DFT results

- low-density amorphous InGaZnO4 (4.75 g/cm³), Zn atom (bonded to 4 O; 3.52 Å from the defect) at an O vacancy (charge +2; the missing O was bonded to 1 In and 2 Ga; nearest metals In at 2.5 Å, Ga at 2.6 Å, Ga at 2.8 Å, Zn at 3.3 Å and Zn at 3.3 Å): DFT-r2SCAN (remark: not checked against measurements; a learned potential made the glass; without the cell's charged background, about 0.2 eV higher per unit of positive charge; with the core hole its sign may differ) Zn 1s BE shift (initial state only) vs. mean Zn BE of the defect-free film 0.22 eV, initial-state ΔBE(Zn 1s) vs. the same atom without the defect 0.01 eV